Simulation summary

crystal & case & method & remark & result \\
\hline
amorphous HfO2 surface with an OH density of 6.7 nm⁻² & reaction [C4H10O3P]H* + Hf(MeCp)2Me(OMe) → [C4H10O3P]Hf(MeCp)2(OMe)* + CH4 (Hf(MeCp)2Me(OMe) = methoxo(methyl)bis(methylcyclopentadienyl)hafnium) at a full inhibitor layer of butylphosphonic acid (bound by BuPO3H2 + OH* → PC4H10O3* + H2O; 3.3 per nm²), supercell area of 1.19 nm² & r²SCAN+rVV10 & one patch of a glass that a learned potential made & TS bond length of the reacting H–C pair 1.42 angstrom; TS bond length of the reacting Hf–O pair 3.39 angstrom; TS bond length of the reacting O–H pair 1.18 angstrom; TS bond length of the reacting Hf–C pair 2.38 angstrom \\
amorphous SiO2 surface with an OH density of 4.1 nm⁻² & reaction O-H* + Ru(dmbd)(CO)3 → O-Ru(CO)3(dmbd·H)* (Ru(dmbd)(CO)3 = tricarbonyl(2,3-dimethylbutadiene)ruthenium) at a full inhibitor layer of bis(dimethylamino)dimethylsilane (bound by SiMe2(NMe2)2 + H* → SiC4H12N* + C2H7N; 2.1 per nm²), less one molecule per cell,, supercell area of 1.45 nm² & r²SCAN+rVV10 & one patch of a glass that a learned potential made; the reference layer relaxed to a lower form; the slab has a lower form & TS bond length of the reacting H–C pair 1.41 angstrom; TS bond length of the reacting Ru–O pair 2.20 angstrom; TS bond length of the reacting O–H pair 1.25 angstrom; TS bond length of the reacting Ru–C pair 2.28 angstrom \\